DFT results

compound & space group & functional & remark & highest Γ-point phonon frequency [cm⁻¹] \\
\hline
LiMnCl6 & C2/m & rVV10 & without LO-TO splitting & 366 \\
Hg$_2$Cd$_2$SeTe$_3$ & P3m1, #156 & Stillinger-Weber (force field) & without LO-TO splitting & 218 \\
Cd$_2$PbS$_3$ & Imm2, #44 & MACE-MPA-0 (machine-learned potential) & without LO-TO splitting & 247 \\
PbSn$_3$Rh$_2$ & Fmm2, #42 & HSE06 & without LO-TO splitting & 222 \\